crystal	space group	method	shortest As–F bond length [Å]	shortest Li–F bond length [Å]	shortest Sn–F bond length [Å]
LiSnAsF6	P3	r2SCAN+rVV10	1.77	1.89	2.08